{"compound": "Al2SbAs", "space_group": "P-4m2", "system": "1 + 1 superlattice", "method": "MS2", "computed band gap [eV]": 1.13}
{"compound": "HfSi₂C₃", "space_group": "P6₃mc, no. 186", "method": "HSE06", "computed band gap [eV]": 1.73}
{"compound": "BiSbSeTe₂", "system": "2D sheet, bilayer, 180° twist, Te on top of Sb", "method": "HSE06", "computed band gap [eV]": 0.75}
{"compound": "WSeTe", "system": "sheet, two layers, turned 180°, Te over W", "method": "HSE06@PBE", "computed band gap [eV]": 1.31}